Q: What does PBEsol on HSE06 geometries give for Si(Hf)-Cu(i) in m-hafnium dioxide (charge +2, spin 1/2, about C1 symmetry, nucleus: Cu with 5 O at 1.91 to 2.24 Å, 1 Si at 2.52 Å and 1 Hf at 2.74 Å, part of the defect and with the most spin)?
A: The Voronoi spin population of the atom is 0.534 electrons.

Q: What does DFT (PBEsol) give for polar orthorhombic (Pca21) Hf0.5Zr0.5O2 with N on 3.12% of the anion sites and compensating vacancies on 1.56% of the O sites ((111) film at -2% biaxial strain, one quasi-random Hf16Zr16O61N2 cell, single domain, axis 1 the long one and 3 along the polarization as counted from fluorite) (remark: not checked against measurements)?
A: The effective thin-film piezoelectric coefficient d33,f (substrate-clamped, along the surface normal) is -2.58 pm/V.

Q: What does r²SCAN+rVV10 give for the reaction Al-O + NH3 → Al-NH2 + H-O of one molecule with one Al-O bond in a-LaAlO3 (at one 1.78 Å bond picked for a low transition state and for a low product, with the attacked Al bonded to 4 O, and the leaving O to 3 Al and 1 La at angles of 91°, 92° and 175° to the bond) (remark: this method missed its lab check on reaction energies; a learned potential made the glass; other bonds change too; the search is unsure in glasses with a metal)?
A: The G(products) − G(reactants) at 25 °C with each gas at 1 bar is 0.48 eV, the G(products) − G(reactants) at 400 °C with each gas at 1 bar is 1.14 eV and the G(products) − G(reactants) at 900 °C with each gas at 1 bar is 1.98 eV.

Task: estimate the DFT (r2SCAN) result for an O atom (bonded to 3 In and 1 Zn; 3.69 Å from the defect) at interstitial H (charge -1; as H on metal; nearest metals In at 1.8 Å, In at 1.9 Å, In at 3.0 Å, In at 3.5 Å and Zn at 3.6 Å) in amorphous indium zinc oxide with an atomic In:Zn ratio of 5:1 (remark: not checked against measurements; a learned potential made the glass; usually not the lowest form at this charge; without the cell's charged background, about 0.2 eV higher per unit of positive charge; with the core hole its sign may differ).
Answer: initial-state O 1s core-level shift (CLS) from the mean O binding energy in the defect-free film 0.41 eV and O 1s BE shift (initial state only, same atom, defective minus pristine) 0.11 eV

Task: estimate the rev-vdW-DF2 result for an adlayer of acac on Al/Cu-terminated θ-CuAl2(101) (1.41 nm² cell, acac: acetylacetonate) (remark: the surface itself rearranges).
Answer: work function Φ at 4.3 nm⁻² 2.95 eV and average QTAIM (Bader) charge per adsorbate at 4.3 nm⁻² -1.00 e

Q: What does r²SCAN on r²SCAN+rVV10 geometries give for a surface O atom (bonded to Si, and to V of the adsorbate; 0.3 Å below the adsorbate-free surface's top heavy atom) beside the adsorbed product of the step O-VCl3* + H2O → O-VCl2(OH)* + HCl (earlier: VCl4 binds at O-H and loses Cl as HCl) on hydroxylated α-cristobalite SiO2(101) (single silanols, 4.9 OH/nm²) (coverage 0.61 × 10¹⁴ cm⁻²) (remark: the product may have lower forms)?
A: The atoms-in-molecules (AIM) charge on O in the ground state is -1.33 e and the O Bader charge (core-hole state, incl. hole charge) is -0.81 e.

Task: estimate the DFT (r2SCAN) result for O(C)-V(C) in cubic carbon (space group Fd-3m) (net spin moment: 3 μB for charge -1, 2 μB for charge -2) (remark: the spin is unsure; such values missed their lab check).
Answer: reorganisation energy λ for q = -1, starting at the q = -2 equilibrium geometry 0.22 eV, Huang–Rhys factor in charge state -1, starting from the geometry of charge state -2 3.3, effective vibrational energy ħΩ of the charge -1 state along the -1/-2 configuration coordinate 69 meV, reorganisation energy λ for q = -2, starting at the q = -1 equilibrium geometry 0.05 eV, Huang–Rhys factor in charge state -2, starting from the geometry of charge state -1 0.81 and effective vibrational energy ħΩ of the charge -2 state along the -1/-2 configuration coordinate 62 meV

Q: What does r²SCAN+rVV10 give for a Ti atom (in C9H21O3Ti; bonded to 3 O, and to 2 O of the surface) of reacted Ti(OiPr)4 (split into C9H21O3Ti (on O and Zr) and C3H7O (on Zr)) on ZrO2(-111) (monoclinic, clean surface) (coverage 0.56 × 10¹⁴ cm⁻²) (remark: other products may be lower)?
A: The distance from Ti to its nearest bonded O neighbour is 1.79 Å, the longest Ti–O bond length is 1.96 Å, the minimum Ti–O bond distance to the substrate is 1.84 Å, the longest adsorbate–surface Ti–O bond is 2.12 Å and the height along the surface normal, measured from the adsorbate-free slab's topmost heavy atom is 1.0 Å.

Task: estimate the DFT (r2SCAN) result for the Σ13 (320)[001] symmetric tilt grain boundary in fcc Cu (pulled along its normal at 0 K with the lateral lattice held, 50-site bicrystal 3.6 Å across at its narrowest with boundaries 13 Å apart, 450 eV cutoff, strain counted from the clean bicrystal's length, tension positive) (remark: not fully relaxed).
Answer: normal stress at 18% strain 10.7 GPa

Q: What does HISS give for near-interfacial H_i defect in an a-Al2O3/a-Si3N4 stack (z = 0.5 Å into a-Al2O3 (z = 0 at interface 2), nearest bonded atoms 1 O at q = +1 and 2 Al at q = -1) (remark: one site in one model; a metastable level in HSE06; the H stays a proton, with its electrons on the stack's own atoms; its depth differs with its charge; the same calculation in HSE06 missed its lab check)?
A: The ε(+1/0) − E_VBM, a-Si3N4 is 2.96 eV and the ε(0/-1) − E_VBM, a-Si3N4 is 1.59 eV.

Task: estimate the harmonic transition-state theory on RPBE//rev-vdW-DF2 result for the reaction HI* → H* + I* on Ru(0001) precovered with 2.9 CH2CHCH2 per nm² (1.02 nm² cell) (remark: any barrier to entering the layer is left out).
Answer: log10 of the reactive sticking probability at 300 °C, assuming no blocking by the layer -4.3

Q: What does r²SCAN+rVV10 give for one N2 molecule in a-SnO2 (remark: not checked against measurements; a learned potential made the glass; for the intact gas, which may also react with the glass)?
A: The solution energy at the most stable site (relative to the free gas, negative if bound, median of 5 cells) is 1.52 eV and the solution energy E_sol including ZPE at the lowest-energy site (vs. the free gas, negative = bound, median of 5 cells) is 1.59 eV.

Q: What does RPBE//rev-vdW-DF2 give for O adatom on Mo(321) precovered with 1.2 C6H6 per nm² (supercell area of 1.67 nm²) (remark: the same calculation in rev-vdW-DF2 missed its lab check on clean surfaces)?
A: The ΔE_form (ref. H2O(g) and H2(g)) is -1.67 eV.

Q: What does DFT (PBEsol) give for polar orthorhombic (Pca21) ZrO2 with N on 3.12% of the anion sites and compensating vacancies on 1.56% of the O sites ((001)-oriented film under +2% in-plane biaxial strain, Zr32O61N2 cell, homogeneous polarization reversal in which the polar layers become spacers and the spacers become polar) (remark: the same calculation in r2SCAN+rVV10 missed its lab check; real films switch at far lower fields)?
A: The intrinsic switching field from the maximum slope of the energy path, forward is 25.5 MV/cm and the intrinsic coercive field from max. dE/dP along the path, backward switching is 25.2 MV/cm.

Task: estimate the ωB97M-V/SMD//B3LYP-D4 result for Si-H bond oxidation by H2SO5 in water (SiGe cluster model Si(GeH3)3-H) (3 extra waters included explicitly, relative to the preassociated etchant at 1 M, single-step oxidation path) (remark: this method missed its lab check; B3LYP-D4 and ωB97M-V disagree, so the saddle may be misplaced; probably too high, as this functional overestimates saddles with a long O-O bond).
Answer: effective activation Gibbs energy at 25 °C (maximum rise above the lowest preceding minimum, reactants included) 135.8 kJ/mol and common logarithm of the transition-state theory (TST) rate per bond per second with 1 molar pre-associated etchant at 25 °C -11.0

Q: What does hybrid DFT (HSE06) give for O-deficient site (V_O) with added N close to the a-Al2O3/a-InGaZnO4 interface (1.2 Å into the a-Al2O3 from interface 1) (remark: one site in one model; the passivant doesn't stay bonded at the defect)?
A: The net spin polarization N↑ − N↓ in charge state +5 is 0.00 Bohr magnetons, the N–O bond length, the shortest bond of the N atom, in charge state +5 is 1.088 Å and the Q(N) from IAO analysis, charge state +5 is 0.46 e.

Task: estimate the DFT (r2SCAN) result for a vacant oxygen site near the boundary between amorphous SiO2 and the (-201) face of β-phase Ga2O3 (1.0 Å into the β-Ga2O3 from interface 1, at a site bonded to 3 Ga + 1 Si, Fermi level at the VBM of β-Ga2O3, against O2 molecules) (remark: one site in one model; not checked against measurements).
Answer: ΔHf (q = +1) 3.68 eV and ΔHf (q = 0) 6.22 eV

Task: estimate the DFT (r2SCAN) result for Si(As)-Te(As) in zinc-blende gallium(III) arsenide (minimum-energy configuration at every charge state).
Answer: elastic dipole P at charge 0, with Pij = P δij (positive for expansion of the host) 5.4 eV

Task: estimate the DFT (r2SCAN) result for an O vacancy with added F near the interface of Hf0.5Zr0.5O2/SiO2 on Si(001) (0.1 Å on the Hf0.5Zr0.5O2 side of interface 2, the first interface of SiO2 with Hf0.5Zr0.5O2) (remark: one site in one model; the defect moves or rebonds away from this site; includes a wider rearrangement of the stack; a lower state of another sort isn't counted; a lower structure may be missing; not checked against measurements).
Answer: BE relative to gas-phase atomic F (EF − EV = 0 in Si, positive = favorable binding) 5.53 eV and energy required to remove F as a free atom with EF at the center of the Si bandgap 5.91 eV

Q: What does DFT (r2SCAN) give for an O atom (bonded to 2 Ga and 1 Zn; 3.82 Å from the defect) at an O vacancy holding two H (charge 0; as two H on metals; the missing O was bonded to 3 Ga; nearest metals Ga at 1.8 Å, Ga at 2.1 Å, Ga at 2.2 Å, Ga at 3.1 Å and Zn at 3.4 Å) in amorphous gallium zinc oxide with an atomic Ga:Zn ratio of 5:1 (remark: not checked against measurements; a learned potential made the glass; with the core hole its sign may differ)?
A: The initial-state O 1s core-level shift (CLS) from the mean O binding energy in the defect-free film is -0.01 eV and the O 1s BE shift (initial state only, same atom, defective minus pristine) is 0.03 eV.

Q: What does hybrid DFT (HSE06) give for Al on Hf's site near the interface of monoclinic HfO2(001) on amorphous SiO2 (m-HfO2, 0.6 Å from interface 2, 7×O coordination) (remark: one site in one model; shallow levels aren't counted)?
A: The preferred charge state with EF at the top of the valence band of monoclinic HfO2 is 1 e and the stable charge with the Fermi level at the CBM of monoclinic HfO2 is -1 e.

Q: What does hybrid DFT (HSE06) give for W(i) in alpha-quartz germanium oxide (remark: a lower state may be missing; a charge may not be stable; this method missed its lab check on levels)?
A: The emission maximum assuming radiative electron capture by a center of charge +3 is 1.57 eV.

Task: estimate the HISS result for Al(Zr)-H(i) in ordered Hf0.5Zr0.5O2 (space group Pc) (total magnetization (μB): 1 for q = -1, 0 for q = -2, metastable minimum for q = -2) (remark: one charge is never the lowest (negative U); from an extrapolated curve; such values missed their lab check).
Answer: reorganisation energy λ for q = -2, starting at the q = -1 equilibrium geometry 1.08 eV and Huang–Rhys factor in charge state -2, starting from the geometry of charge state -1 30

Q: What does ωB97X-D3(BJ) give for the reactant complex of the gas-phase ligand exchange CuI + Al(N(CH3)2)3 → Cu(N(CH3)2) + Al(N(CH3)2)2I (singlet state)?
A: The Cu-I internuclear distance for the bond broken in going from reactants to products is 2.38 Å, the Mayer bond order of the Cu–I bond broken in the reaction is 1.07, the Al-N internuclear distance for the bond broken in going from reactants to products is 1.86 Å, the Mayer bond order of the Al–N bond broken in the reaction is 0.76, the copper–nitrogen distance for the bond that the reaction forms is 1.96 Å and the Mayer bond order (MBO) of the Cu–N bond created during the reaction is 0.52.